Simulation summary

According to DFT (PBEsol), wurtzite BP (space group P6<sub>3</sub>mc) (+1.6% [11-20] uniaxial strain) has an energy relative to the unstrained cell of 3.563 meV/atom and a uniaxial stress, positive in tension of 6.158 GPa.
According to DFT (PBEsol), Ga2AsSb (space group P-4m2) (+2.25% biaxial strain in the (001) plane, other dimensions held) has an energy relative to the unstrained cell of 9.752 meV/atom and a mean in-plane stress, positive in tension of 2.714 GPa.
At the DFT (PBEsol) level, Cd<sub>3</sub>Zn<sub>2</sub>S<sub>4</sub>Se (space group R3m) (under uniaxial strain of -1.5% in the [11-20] direction, other dimensions fixed) shows an energy relative to the unstrained cell of 1.531 meV/atom and a uniaxial stress, positive in tension of -1.429 GPa.
At the DFT (PBEsol) level, CuAgHgSnS<sub>4</sub> (space group I-4) (under biaxial strain of +1.5% in the (001) plane) shows an energy relative to the unstrained cell of 1.707 meV/atom and a mean in-plane stress, positive in tension of 0.823 GPa.